Simulation summary

formula, system, functional, remark, net Mo growth per cycle (100 °C) [atoms/nm²], net Mo growth per cycle (200 °C) [atoms/nm²], net Mo growth per cycle (300 °C) [atoms/nm²]
"thermal ALD of Mo on Mo(110) from MoO2Br2, then HCHO", "doses: 10 Pa for 2 s then 100 Pa for 10 s, with 5 s purges", a mean-field microkinetic model on r2SCAN+rVV10//rev-vdW-DF2 (worse than guessing on published processes), "this model missed its lab check; saturation is unsure, as dense layers rebuild the surface; no growth of Mo, with solid C favoured; that may be false, as this functional puts deposition too far uphill", 0.00, 0.00, 0.00